| Compound | Symmetry | Method | Result |
|---|---|---|---|
| LiSb3O8 | #14 | DFT (r2SCAN) | electron effective mass 0.35 m₀ |
| FeP4O12 | C2/c | r2SCAN+U | logarithmic volume derivative of the magnetic moment 0.08; B 38.7 GPa |
| Ba3Al2(PO4)4 | P-1 | DFT (r2SCAN) | electron effective mass at 15° from [11−1] 0.52 m₀; electron effective mass at 19° from [101] 0.54 m₀; electron effective mass at 3° from [011] 0.57 m₀ |
| Y3Rh5B2 | P4/mbm | DFT (r2SCAN) | unscreened Drude plasma frequency ħω_p 4.15 eV; minimum unscreened plasma energy over polarizations 3.50 eV; lowest plasmon energy ħω_pl 12.07 eV; quasi-static Q_LSPR (−ε1/ε2) at 633 nm 0.15; solar absorptivity of the opaque material 44 %; T_vis of a 10 nm film 32 % |
| Sn3AgRh4La2 | #115 | DFT (r2SCAN) | width of the hyperbolic region 0.00 eV; average interband contribution to Im(ε) in the 800–2500 nm range 35 |
| MnNdSi | #129 | DFT (r2SCAN) | elastic stiffness constant C11 152 GPa; elastic stiffness constant C12 33.1 GPa; elastic stiffness constant C13 48.9 GPa; elastic stiffness constant C33 113 GPa; elastic stiffness constant C44 53.8 GPa; elastic stiffness constant C66 69.4 GPa |
| CoY2La | #63 | DFT (r2SCAN) | La 5d electron count per atom (filled states) 2.6; EF-referenced center of mass of the occupied La 5d partial DOS -1.53 eV; La 4f electron count per atom (filled states) 0.2; EF-referenced center of mass of the occupied La 4f partial DOS -1.31 eV; Y 4d electron count per atom (filled states) 2.0; EF-referenced center of mass of the occupied Y 4d partial DOS -1.38 eV |
| Co2TeSeBr2 | #25 | r2SCAN+rVV10 | heat of formation -0.31 eV/atom |
| RbPoS3 | #2 | r2SCAN+rVV10 shifted to the HSE06 gap | n(589 nm) at 19° from the a axis 2.50; RI at 589 nm (33° from the c axis) 3.09; n (λ = 589 nm, E at 25° to b) 3.22 |
| Rb2NaAuF6 | I4/m | DFT (r2SCAN) | E_above_hull 16 meV/atom; atomization energy per atom 3.45 eV/atom; D_calc 5.00 g cm⁻³; spin-orbit-corrected formation energy per atom -2.333 eV/atom |
| GaIn3Sc6 | #11 | DFT (r2SCAN) | mean net atomic charge of Sc from Bader analysis 1.22 e; mean net atomic charge of In from Bader analysis -1.71 e; mean net atomic charge of Ga from Bader analysis -2.21 e |
| Al2Cu4ZrCa | #187 | DFT (r2SCAN) | DOS at EF 0.46 per eV per atom |
| SiAsSe | #52 | r2SCAN+rVV10 | mean net atomic charge of Si from Bader analysis 1.55 e; mean net atomic charge of As from Bader analysis -0.44 e; mean net atomic charge of Se from Bader analysis -1.11 e |
| Zn16PtY2 | #160 | DFT (r2SCAN) | elastic stiffness constant C11 176 GPa; elastic stiffness constant C12 68.8 GPa; elastic stiffness constant C13 57.8 GPa; elastic stiffness constant C33 182 GPa; elastic stiffness constant C44 45.4 GPa; elastic stiffness constant C14 -3.7 GPa |
| Sc3IrGa3Sn2 | P-62m | DFT (r2SCAN) | dNN(Ir–Ga) 2.61 Å; dNN(Sc–Ir) 2.71 Å; dNN(Ga–Sn) 2.78 Å |
| Sc8RhZn2 | C2/m | DFT (r2SCAN) | 3d-projected local density of states at the Fermi level per eV per scandium atom 0.70; 4d-projected local density of states at the Fermi level per eV per rhodium atom 0.25; 3d-projected local density of states at the Fermi level per eV per zinc atom 0.018 |